[r2SCAN+rVV10] amorphous SiO2 with 4.1 OH per nm², band of the bend of OH bonded to Si (the highest in wavenumber of 3 such; one mode per cell) at the reacting site before the step O-H* + (O)2Hf(NEtMe)2* → (O)3Hf(NEtMe)* + HNEtMe (earlier: Hf(NEtMe)4 binds at O-H and loses NEtMe as HNEtMe, then the grafted group loses NEtMe as HNEtMe to another O-H), 1.5 nm² cell (remark: one small patch, and a learned potential made the glass): band composition (share of the assigned motion) = 77 %
[harmonic transition-state theory on optB88-vdW//rev-vdW-DF2] reaction Ru(C2H5)Cp(CO)2* + O* → Ru(cyclo[CCHCHCHCH])(C2H5)(CO)2* + OH* on Ru(10-15) (remark: the same calculation in rev-vdW-DF2 missed its lab check on barriers; an adsorbate's ring lies on the surface, and has nearly left its metal): log10 of the reverse rate coefficient in s⁻¹ per surface site at 300 °C, for unit coverages of the reacting species = -8.8
[r2SCAN+rVV10 on rev-vdW-DF2 geometries] uncoated AlN(10-10) substrate, ordered monolayer of the amine C4H11N (R-NH2 → RNH2*, R = butyl), molecules packed at 2.59 per nm², 2 to a cell (remark: not checked against measurements; protons moved, so the layer isn't quite the equation's product): average reaction energy per adsorbate (uncoated surface and gas as reference, negative = favourable) = -3.07 eV
[rev-vdW-DF2] Al_Ta in ε-TaN(10-11) (N termination, site depth 0.9 Å) (remark: this method missed its lab check on pure metals): substitution energy of Al for Ta relative to bulk Al and bulk Ta = 0.81 eV, energy of the impurity at this site relative to the same kind of site 3.3 Å deep (negative means more stable here) = -0.82 eV
[r²SCAN] zinc blende GaP [No. 216], Ba substituting for Ga (Ba_Ga): minimum Ba–P interatomic distance in charge state +1 = 2.85 angstrom, Δr(Ba) from the lattice site, q = +1 = 1.12 angstrom, minimum Ba–P interatomic distance in charge state 0 = 2.82 angstrom, Δr(Ba) from the lattice site, q = 0 = 0.98 angstrom, minimum Ba–P interatomic distance in charge state -1 = 2.88 angstrom, Δr(Ba) from the lattice site, q = -1 = 0.95 angstrom
[HISS] an O vacancy with added H near the interface of amorphous Al2O3 on amorphous InGaZn4O7, 0.4 Å into the amorphous Al2O3 from interface 2 (remark: one site in one model; the defect moves or rebonds away from this site; the passivant doesn't stay bonded at the defect; includes a wider rearrangement of the stack; not checked against measurements): Eb(H) at constant q = +1 (vs. free H atom, Eb > 0 means bound) = 2.86 eV
[ωB97M-V/C-PCM//B3LYP-D4] aqueous acid attack by H3O⁺ on cluster-modeled SiO2 (Si(OH)F2-OSiH3) with hydrolytic Si-O bond rupture, microsolvated by 6 extra waters, 1 mol/L etchant, associative route (remark: this method missed its lab check; probably too high, as the hydronium must stay beside the bond): Gibbs free energy barrier at 25 °C (largest rise from the reactants or any preceding minimum) = 80.7 kJ mol⁻¹, per-bond log10 TST rate (rate in s⁻¹) for 1 M etchant at T = 25 °C = -1.3
[optB88-vdW//rev-vdW-DF2] reaction Rh(CH2CHCHCH2)(Cp)* + H* → Rh(CH2CHCHCH2)* + CpH* on Rh(211) precovered with 11.2 H per nm², A = 1.78 nm² (remark: the same calculation in rev-vdW-DF2 missed its lab check on clean surfaces' barriers; the barrier may be too low, as DFT didn't follow the whole path; DFT didn't follow the whole path): barrier height from the separately adsorbed reactants = 0.73 eV
[optB88-vdW on rev-vdW-DF2 geometries] bare tetragonal SrTiO3(001), SrO-ended, ordered monolayer of the phosphonic acid C6H7O3P (R-PO(OH)2 → RPO3H* + H*, R = phenyl, H* on a surface anion) (remark: not checked against measurements; a small difference, which magnifies errors; at one density or more, protons moved, so the layer isn't quite the equation's product): reaction energy ΔEr per molecule inserted into the monolayer (from 3.30 to 4.95 molecules/nm², negative if downhill) = -3.0 eV
[r2SCAN with HSE06 band edges] ferroelectric LiNbO3, Pt substituting for Nb (Pt_Nb) (remark: such peaks were too low in GaN): Eem (radiative e⁻ capture, initial charge 0) = 2.43 eV
[ωB97M-V/SMD//B3LYP-D4] Ge–O bond-breaking reaction in acid hydrolysis of SiGe oxide with H3O⁺(aq), modeled by the Ge(OH)3-OSiH3 cluster, no extra explicit waters, [etchant] = 1 mol/L, by an associative mechanism (remark: this method missed its lab check; the vibrations don't confirm a saddle; with so few waters the separated reactants lie too high, so the etchant seems too reactive): electronic energy of TS2 (Ge-O bond cleavage) relative to the separated reactants = 1.3 kJ mol⁻¹
[GGA-PBEsol] adsorbed Ti monomer on Pt(111) stretched biaxially by 3%: d_min(adatom–Pt) at the lowest-energy adsorption site = 2.32 angstrom, adatom z coordinate at its ground-state site, with the clean surface's topmost atom at z = 0 = 1.35 angstrom, Bader charge at the preferred adsorption site = 1.37 e, absolute value of the Hirshfeld-projected spin moment on the adatom, most stable site = 0.00 μB, E_hcp − E_fcc = -0.077 eV
[rev-vdW-DF2//r2SCAN+rVV10] hydroxylated β-Ga2O3(010) with 5.8 terminal and 5.8 bridging OH per nm², etch step *Ga + *OH + HI(g) → *Ga-I + H2O(g) (HI turning OH into H2O), in-plane cell area of 1.37 nm² (remark: not checked against measurements; a barrierless path may exist; a better way to the gas may need less; a higher saddle may lie on the way; the saddle covers only a later part of the step): overall Ea (max. rise from any state to a later one, incl. desorption) = 1.22 eV
[RPBE] an O vacancy near the interface of amorphous Y2O3 on amorphous SiO2, 1.3 Å into the amorphous Y2O3 from interface 1, total charge 0, reaction: among the atoms of the O vacancy + H2, a step that breaks Y-O, Y-H, Y-O and Y-H and forms Y-H, Y-O, Y-H and Y-H (remark: one path at one site in one model; a more direct path may be much lower; an end point may not be fully relaxed; more than one step, with one saddle converged; not checked against measurements): activation barrier in the forward direction = 1.05 eV
[ωB97M-V//ωB97X-D3(BJ)] reactant adduct of the vapor-phase abstraction step Al(C2H5)3 + NH2 → Al(C2H4)(C2H5)2 + NH3, spin-1/2 state (remark: not checked against measurements): relative enthalpy at 298 K (vs. separated reactants) = -165.6 kJ mol⁻¹
[r²SCAN] a-In–Ga–Zn–O with cation ratio In:Ga:Zn = 5:1:3, O atom (bonded to 2 In and 2 Zn; 2.80 Å from the defect) at an O vacancy (charge +2; the missing O was bonded to 2 In and 2 Zn; nearest metals In at 2.1 Å, Zn at 2.4 Å, In at 2.5 Å, Zn at 2.7 Å and Zn at 2.9 Å) (remark: not checked against measurements; a learned potential made the glass; includes a lasting rearrangement of the glass; without the cell's charged background, about 0.2 eV higher per unit of positive charge; with the core hole its sign may differ): initial-state O 1s core-level binding energy shift relative to the O average in the defect-free film = 0.14 eV, ΔEB(O 1s, initial state) with respect to the same site in the defect-free cell = 0.06 eV
[LAK on r2SCAN geometries] a-Ga-Zn-O (cation ratio Ga:Zn = 1:2), O atom (bonded to 2 Ga and 2 Zn; 3.83 Å from the defect) at an O vacancy (charge +2; the missing O was bonded to 1 Ga and 2 Zn; nearest metals Zn at 1.7 Å, Ga at 2.6 Å, Zn at 3.1 Å, Zn at 3.2 Å and Ga at 3.3 Å) (remark: such values missed their lab check; a learned potential made the glass): C_Q(¹⁷O) = -3.75 MHz
[rev-vdW-DF2] substitutional I replacing one Ti atom at a depth of 2.2 Å beneath the TiN(100) surface (remark: run without spin, though it may be magnetic; metastable, as the impurity lies over 1 eV lower away from the site): height h of I above the top atoms of the bare surface = -2.43 angstrom, shift of I from its lattice site = 0.62 angstrom, closest iodine–nitrogen contact distance = 2.09 angstrom, closest iodine–titanium contact distance = 2.58 angstrom, q_Bader(I) = 0.69 e, maximal displacement magnitude among host atoms = 0.75 angstrom
[B2GP-PLYP-D3(BJ)//ωB97X-D3(BJ)] the gas-phase dissociative electron attachment e⁻ + NbF5(NHMe2) → NbF5⁻ + HNMe2 (remark: not checked against measurements): thermochemical threshold at 0 K = -0.40 eV
[scalar-relativistic CCSD(T)] an isolated pair of neutral Ta and Pb atoms, lowest electronic state found, head-on collision, by centre-of-mass energy (remark: not checked against measurements): closest-approach distance at 300 eV = 1.030 angstrom
[TASK] aluminum vacancy (V_Al) close to the interface between amorphous Al2O3 and amorphous InGaZnO4, depth in a-Al2O3 = 1.8 Å, relative to interface 1 (remark: one site in one model; a metastable level in HSE06; the glass itself may hold the carrier; includes a wider rearrangement of the stack; the same calculation in HSE06 missed its lab check): defect level (-1/-2) above EV of a-InGaZnO4 = 0.33 eV
[r2SCAN-D4/SMD//B3LYP-D4] the aqueous cleavage of the Ge-O bond of Ge(OH)3-OSiH3 (a cluster model of SiGe's oxide) by F⁻, 1 further explicit water, etchant at 1 mol/L, associative path (remark: this method missed its lab check; the change with temperature is unreliable; with so few waters the barrier may be far off): per-bond log10 TST rate (rate in s⁻¹) for 1 M etchant at T = 80 °C = 4.8
[HSE06 on r2SCAN geometries] a-In–Ga–Zn–O with cation ratio In:Ga:Zn = 2:1:3, O atom (bonded to 3 In and 1 Zn; 3.84 Å from the defect) at an O vacancy (charge +2; the missing O was bonded to 2 In and 2 Zn; nearest metals In at 2.4 Å, In at 2.4 Å, Zn at 2.6 Å, Zn at 3.4 Å and Zn at 3.5 Å) (remark: such values missed their lab check; a learned potential made the glass): C_Q(¹⁷O) = 2.32 MHz
[GGA-PBEsol] Tb-doped monoclinic ZrO2 (P21/c) with Tb on 18.8% of cation sites and charge-compensating vacancies on 4.69% of O sites, zero stress, one Zr26Tb6O61 special quasirandom structure (SQS) (remark: not checked against measurements): mean optical dielectric constant = 5.04